NbNiRhCu (#119) was studied in DFT-r2SCAN, where its mean interband ε2 from 800 to 2500 nm equals 26.